1. carborundum (P6$_3$mc), N on C's site at the triple Shockley stacking fault (5,3) on (0001), 4H crystal, Zhdanov numbers ordered toward the Si face, Q = +1, vs. the same defect on a hexagonal bulk site on the energetically favored side of the polar fault: PBEsol on rescaled r2SCAN geometries (VASP) (remark: not checked against measurements; uncertain by about 0.01 eV from the potential step across the fault) site energy at 0.9 Å from the fault center toward the cation face (cubic stacking) 0.236 eV, segregation energy E$_{seg}$ (negative if favorable) in locally cubic stacking, 1.6 Å from the fault center on the anion-face side 0.149 eV, segregation energy E$_{seg}$ (negative if favorable) in locally cubic stacking, 4.1 Å from the fault center on the anion-face side 0.087 eV
2. gallium monoarsenide (F$\bar{4}$3m), As vacancy at the antiphase boundary on (110), laterally shifted from the ideal geometry, q = +1, referenced to the corresponding bulk site: PBEsol on rescaled r2SCAN geometries (VASP) (remark: not checked against measurements; the reference site may not be converged) relative energy of the site adjacent to 1 As and 3 Ga atoms at a distance of 1.1 Å from the middle of the fault -0.750 eV, E$_{site}$ at d = 3.0 Å from the fault center (next to 4 Ga) -0.214 eV
3. germanium (Fd$\bar{3}$m), P on Ge's site at the intrinsic stacking fault on (111), q = 0, incl. its charge carrier as under heavy doping, this site minus the bulk site: r2SCAN (VASP) (remark: not checked against measurements) E$_{site}$ at d = 0.4 Å from the fault center (hexagonal layer) -0.041 eV, E$_{site}$ at d = 2.9 Å from the fault center (hexagonal layer) -0.020 eV, E$_{seg}$ (cubic stacking, 3.7 Å from the fault midplane) -0.035 eV, E$_{seg}$ (cubic stacking, 10.3 Å from the fault midplane) -0.005 eV